DFT results

crystal & symmetry & case & functional & remark & E_surf [J/m^2] \\
\hline
Ti2Cr2AlC3(10-10) slab & P63/mmc & - & r2SCAN & - & 2.04 \\
Fe2GeO5(0 0 1) slab & P2/m & - & r2SCAN & may be polar & 0.97 \\
Th2Se3(0 0 1) slab & Pnma & - & r2SCAN & - & 0.60 \\
Ca3Bi2O(1 1 0) slab & Cmcm & - & r²SCAN+rVV10 & - & 0.69 \\
NaCuMnSe2(11-20) slab & P3m1 & - & r2SCAN & - & 0.49 \\
Sr2Al2HfO7(2 0 1) slab & P-421m & - & r2SCAN & - & 1.04 \\
Mn3Pd & Immm & (100) surface & r2SCAN & - & 1.70 \\
KBaAuTe & P4/nmm & (101) surface & r2SCAN & - & 0.30 \\